Calculated properties

r2SCAN+rVV10 gives Se-site Sb (Sb_Se) in PdSe2O5 (C2/c, No. 15) (1 out of 8) a lattice constant a of 12.34 Å, a lattice constant b of 5.485 Å, a lattice constant c of 7.272 Å, a mean distance from the doped site to its 3 nearest neighbours of 1.985 Å and a change in volume per atom of 1.405 %.

PBEsol predicts that CaV4O8 (P1, No. 1) (remark: doubtful: it relaxed to a cell whose proportions differ from the given one's by over 8%) has a density of states within about 0.4 eV of the Fermi level of 0.575 states/eV per atom, a spin polarisation near the Fermi level of 74.92 % and a largest spin moment on one atom of 1.327 μB.

r2SCAN predicts that LaSnSe (I4/mmm, No. 139) has a density of states within about 0.4 eV of the Fermi level of 0.449 states/eV per atom.

PET-OMat-S (machine-learned potential) predicts that the (100) double perovskite Sr2FeReO6 surface (I4/m, No. 87) (8.3 Å thin film) has a surface energy of 0.90 J/m².

optB88-vdW gives La4IrPdTe2 (P2/m, No. 10) a density of states within about 0.4 eV of the Fermi level of 0.608 states/eV per atom.

PBEsol gives N-site C (C_N) (site 1 of 4) in InAl2N2As (Cm, No. 8) (1 out of 12) a substitution energy of 2.31 eV.

r2SCAN+SOC predicts that a neutral Pt vacancy (V_Pt) (10-fold site) in Pt3Ni5GeSi3 (Pm, No. 6) (24-site supercell, all Δμ = 0 relative to the elemental phases) (remark: doubtful: it includes the strain energy of another functional's geometry) has a formation energy of 1.28 eV.

HSE06 gives the (110) surface of SnTe3 (P4/mmm) (18.9 Å film) a calculated band gap of 0.00 eV.

PBEsol predicts that a (010)-oriented film of FePd5 (≈11 Å thick, Pd → Pt substitution at the outermost Pd sites) has a spin polarisation near the Fermi level of -20.68 % and a largest spin moment on one atom of 3.325 μB.

LDA predicts that the (010) CoFe surface (Cmme, No. 67) (5.9 Å thin film) has a calculated band gap of 0.00 eV. When bulk CoFe (phase not stated) is measured, the band gap is 0 eV (metallic, no gap).

BLYP gives Ti2PtAl3 (P63/mmc) a density of states within about 0.4 eV of the Fermi level of 0.986 states/eV per atom, a spin polarisation near the Fermi level of -3.05 % and a largest spin moment on one atom of 0.242 μB.

PBEsol predicts that N substituting for O (site 4 of 5) in Ta2TiO6 (C2/m) (8.33% N) has a density of states within about 0.4 eV of the Fermi level of 0.485 states/eV per atom, a spin polarisation near the Fermi level of 9.01 %, a net spin moment of the cell of 0.751 μB and a largest spin moment on one atom of 0.323 μB.

r2SCAN predicts that a (10-11) film of CoNi2Al2 (about 9 Å thick (on the ordered crystal's own axes), with Cu for the outermost Al) has a density of states within about 0.2 eV of the Fermi level of 0.721 states/eV per atom, a spin polarisation near the Fermi level of -43.19 % and a largest spin moment on one atom of 1.732 μB.

HISS gives a freestanding sheet of InSbSe (Pm, No. 6) (thickness 1 layer) a calculated band gap of 2.31 eV.

HSE06 gives the (110) TiVO4 surface (Pmma, No. 51) (6.6 Å thin film) (remark: doubtful) an electron affinity of 5.21 eV.

HSE06 predicts that a neutral Al interstitial in HfPt5Al (P4/mmm) (28-atom cell, from the pure elements) (remark: doubtful: it includes the strain energy of another functional's geometry) has a formation energy of -2.59 eV.

r2SCAN predicts that a neutral Pt vacancy in Hf5Pt3 (P63/mcm) (32-atom cell) has a mean outward shift of the defect site's first shell of neighbours of 0.007 Å and a largest shift of a host atom of 0.185 Å.

PBEsol gives In2Al3P3As2 (Cm, No. 8) a formation energy of -0.39 eV per atom.

r2SCAN gives neutral antisite Ru on the Al sublattice (Ru_Al) (8-fold site) in Ru3PtAl4 (R-3m, No. 166) (32-atom supercell) a density of states within about 0.4 eV of the Fermi level of 0.431 states/eV per atom.

PBEsol gives Pd-site Au (Au_Pd) (6-fold site) in MgPd3O6 (Cmmm, No. 65) (1 out of 12) (remark: doubtful) a net spin moment of the cell of 0.332 μB and a largest spin moment on one atom of 0.086 μB.

HSE06 predicts that Hf6Sn2Ge (P-62m, No. 189) has a calculated band gap of 0.00 eV.

PBEsol predicts that Pd2Bi (P-62m, No. 189) has a formation energy of -0.21 eV per atom.

r2SCAN predicts that N-site Ge (Ge_N) (site 5 of 7) in In6AlN7 (R3m, No. 160) (3.57% Ge substitution) (remark: doubtful: the moment doesn't fit the electron count, so bands are partly filled on this k-mesh) has a net spin moment of the cell of 0.556 μB and a largest spin moment on one atom of 0.143 μB.

r2SCAN predicts that the (110) chalcopyrite CuGaTe2 surface (8.5 Å thin film) (remark: doubtful: it includes the strain energy of another functional's geometry) has a surface energy of 0.37 J/m².

HSE06 predicts that the (10-10) HfPdSi surface (P-62m, No. 189) (7.6 Å thin film) (remark: doubtful: it includes the strain energy of another functional's geometry) has a surface energy of 2.05 J/m².

TM gives VIr2Al8 (Immm, No. 71) a density of states within about 0.4 eV of the Fermi level of 0.203 states/eV per atom.

r2SCAN+rVV10 gives the (10-10) surface of Cu2FeAlO4 (P-3m1) (9.8 Å film) an electron affinity of 4.75 eV.

rMS-RPBEl predicts that a neutral In vacancy (V_In) (site 1 of 3) in In5AlAs6 (P-1, No. 2) (36-site supercell, all Δμ = 0 relative to the elemental phases) (remark: doubtful: it includes the strain energy of another functional's geometry) has a formation energy of 0.66 eV.

PBEsol gives neutral C at an interstitial site (C_i) in monoclinic WP2 (36-site supercell, μ_W at the W-rich limit) a formation energy of 3.26 eV.

optB88-vdW predicts that a freestanding sheet of InBiS (C2/m, No. 12) (2L) has an electron effective mass of 0.18 electron masses.

HSE06 gives the (010) AgCu6 surface (Immm, No. 71) (3.5 Å thin film) (remark: doubtful: it includes the strain energy of another functional's geometry) a surface energy of 1.30 J/m².

r2SCAN predicts that a (100) film of Ba2Cu2O3 (about 13 Å thick (on the ordered crystal's own axes), with Sr for the outermost Ba) has an ionization energy of 3.92 eV.